Calculated properties

## Y₆Al₂CrN₃ (No. 12)
DFT (PBEsol) results
remark: not the ground state; doubtful: the cell and its end members may not have kept one structure
ΔH_mix relative to Y₂CrN (R3̄m) and Y₂AlN (R3̄m): -12.56 meV per atom